First-principles data

r²SCAN+D3(BJ) predicts that rutile-type iridium oxide has an electronic density of states near the Fermi level (within about 0.2 eV) of 0.468 states/eV per atom.
vdW-DF2 gives a (11-20) slab of La3ScGe3 [P-6m2] (t_film = 11.7 Å) an electronic density of states near the Fermi level (within about 0.2 eV) of 0.679 states/eV per atom.
WC predicts that the (11-20) surface of Li5TlIn [R3m] (6.8 Å film) (remark: doubtful) has an electronic density of states near the Fermi level (within about 0.2 eV) of 0.494 states/eV per atom.
revPBE predicts that a (010) slab of MoPt2-type VPt2 [Immm] (t_film = 7.6 Å) has an electronic density of states near the Fermi level (within about 0.2 eV) of 1.121 states/eV per atom.
PBE predicts that the (010) surface of PtNiGeSi [P21/m] (3.6 Å film) has an electronic density of states near the Fermi level (within about 0.2 eV) of 0.362 states/eV per atom.
rev-vdW-DF2 gives SnNbVS6 [Cm] an electronic density of states near the Fermi level (within about 0.2 eV) of 0.467 states/eV per atom, a spin polarization near the Fermi level of 10.61 % and a highest spin moment of any atom of 0.661 μ_B.
PBEsol gives a (001) slab of rock-salt titanium carbide [Fm-3m] (t_film = 10.7 Å) an electronic density of states near the Fermi level (within about 0.2 eV) of 0.156 states/eV per atom.
PBEsol predicts that a (010) slab of B27 titanium monosilicide (t_film = 9.1 Å) has an electronic density of states near the Fermi level (within about 0.2 eV) of 0.609 states/eV per atom.
PBE predicts that a (11-20) slab of CdSnTe2 [R-3m] (t_film = 6.7 Å) has an electronic density of states near the Fermi level (within about 0.2 eV) of 0.337 states/eV per atom.
PBEsol predicts that a (100) slab of AuIn2 [P4/nmm] (t_film = 8.9 Å) has an electronic density of states near the Fermi level (within about 0.2 eV) of 0.432 states/eV per atom.
PBEsol gives a (010) slab of Co2AgCu [Cm] (t_film = 3.9 Å) an electronic density of states near the Fermi level (within about 0.2 eV) of 1.038 states/eV per atom, a spin polarization near the Fermi level of -73.30 % and a highest spin moment of any atom of 1.835 μ_B.
PBE+D3(BJ) gives the (001) surface of Sr2CuO4 [I4/mmm] (12.1 Å film) (remark: doubtful) an electronic density of states near the Fermi level (within about 0.2 eV) of 0.457 states/eV per atom.